Tl3Sr2PaTe6 (C2/m) was studied in HSE, where its calculated min. direct gap equals 1.66 eV, its calculated electronic band gap E_g with SOC included equals 1.39 eV and its calculated smallest direct gap including spin–orbit coupling (SOC) equals 1.56 eV.

YZr5In6 (Immm) was studied in r²SCAN, where its Fermi-level DOS projected onto Y 4d orbitals (per eV per Y atom) equals 0.71, its Fermi-level DOS projected onto Zr 4d orbitals (per eV per Zr atom) equals 0.97, its Fermi-level DOS projected onto In 5s orbitals (per eV per In atom) equals 0.029 and its Fermi-level DOS projected onto In 5p orbitals (per eV per In atom) equals 0.20.